Computed values

| Compound | Space group | Case | Method | Remark | Result |
|---|---|---|---|---|---|
| a (101) superlattice of rutile TiO2 and GeO2 | - | 2 and 2 cation planes in turn, stress-free, space group P21/c | PBEsol | not checked against measurements | lowest Γ-point optical phonon frequency (48-atom cell, no LO-TO splitting) 99 cm-1; highest optic-mode wavenumber at the Brillouin-zone centre (cell of 48 atoms, LO–TO splitting omitted) 803 cm-1 |
| bare Ru(0001) | - | band of the antisymmetric W-F stretch of F bonded to Ru and W (the lower in wavenumber of 2 such; one mode per cell) at the reacting site after the step WF6 → WF5* + F*, 1.0 nm² cell | r2SCAN+rVV10 | the product may have lower forms | avg. bond length (stretching bonds) 2.016 Å; bond-projected interatomic force constant in Cartesian coordinates 8.3 eV/Å² |
| pristine platinum (111) substrate | - | Cl atom (bonded to 3 Pt of the surface) of the adsorbed product of the step AlCl3 → AlCl2* + Cl*, at a coverage of 0.94/nm² | r2SCAN ΔSCF on r2SCAN+rVV10 geometries | its lab check passed, but had no case like this; the program warned about the relaxation's electronic state; the product may have lower forms | EB(Cl 2p3/2) (EF = 0, calibrated to one experimental line) 198.44 eV |
| hydroxylated α-Al2O3 (0001) with a bridging OH density of 15.3 nm⁻² | - | reaction O-H* + O-Al(OH)2* → (O)2Al(OH)* + H2O (condensation; following O-H* + AlMe3 → O-AlMe2* + CH4 and then O-AlMe2* + H2O → O-AlMe(OH)* + CH4 and then O-AlMe(OH)* + H2O → O-Al(OH)2* + CH4; the grafted Al is bonded to one O and one OH of the surface), simulation cell of area 1.37 nm² | r2SCAN+rVV10 | not checked against measurements; the path ends above the lowest product, and the step's own rise may be far lower | maximum rise in energy from any state to a later one on the full reaction and desorption profile 1.03 eV |
| antiferrodistortive TiSrO3 | - | point defect Mo(Ti), charge -1, spin 3/2, about C4h symmetry, nucleus: Ti with 6 O at 1.88 to 1.99 Å, 3.9 Å from the atom with the most spin, mean of 6 alike | r2SCAN on HSE06 geometries | not checked against measurements; some of the distortion may be the host's own | quadrupole coupling constant eQV_zz/h for titanium-47 -11.5 MHz |
| HfSiO4 | #141 | Al(Si)-Ti(Hf), charge +1, spin 1, about C1 symmetry, nucleus: O with 1 Si at 1.65 Å, 1 Hf at 2.18 Å and 1 Ti at 2.29 Å, 4.03 Å from the atom with the most spin | PBEsol on HSE06 geometries | the sign means little, as η is near 1 | ¹⁷O CQ 3.54 MHz |
| pristine copper (100) substrate | - | surface Cu atom (bonded to 8 Cu, and to O of the adsorbate; 0.1 Å above the adsorbate-free surface's top heavy atom; one of 3 alike) beside intact adsorbed MoO2Cl2, at a coverage of 0.99/nm² | r2SCAN ΔSCF on r2SCAN+rVV10 geometries | its lab check passed, but had no case like this; at best metastable, as a reacted form is lower | EB(Cu 2p3/2) (EF = 0, calibrated to one experimental line) 932.52 eV; Cu 2p3/2 relative binding energy (substrate line set to zero) -0.28 eV; initial-state contribution to the Cu 2p3/2 core-level shift relative to the substrate peak -0.37 eV; Cu 2p3/2 core-level shift from the substrate line (final-state part only) 0.09 eV |
| near-interfacial S_Si defect with H incorporated in SiO2-on-Si(001) | - | 4.0 angstroms inside the silicon from interface 1 | HSE06 | one site in one model; this method missed its lab check | isotropic hyperfine coupling constant A_iso of the 29Si nucleus with the most spin density, charge state 0 -272.3 MHz |
| freestanding MoSe2 monolayer with adsorbed MoO2Cl2 | - | coverage 0.66 × 10¹⁴ cm⁻², molecular state | HSE06-D3//r2SCAN+rVV10 | not checked against measurements | E_ads (negative for stable adsorption) -0.75 eV |
| beta-Si3N4 | P63/m | Tc on Si's site, net spin 0 μB at charge -1 and 1 μB at charge -2 | DD-r2SCAN | a lower electronic state was found; the carrier changes its orbital on the way; such barriers missed their lab check, and real ones can be far lower | Marcus activation energy for electron capture by the defect in charge state -1 0.20 eV |
| surface reaction HCHO_ads → CH2_ads + O_ads on Mo(110) with 1.8 × 10¹⁴ cm⁻² of preadsorbed CH2CHCHCH2 | - | A = 1.12 nm² | RPBE//rev-vdW-DF2 | not checked against measurements; the layer has a lower arrangement that the search missed | ΔE of reaction with adsorbates at infinite separation -1.49 eV |
| cubic Y2O3 | - | point defect Sc(Y), Y site, CN = 6 (O), d_avg = 2.28 Å, M = 0 μB (q = 0), 1 μB (q = -1) | DD-r2SCAN + one-dimensional multiphonon theory with HSE06 coupling | from an extrapolated curve; such values missed their lab check badly, and real capture can be far faster | direct NMP electron capture cross section, 300 K, charge state 0 3.9e-15 cm² |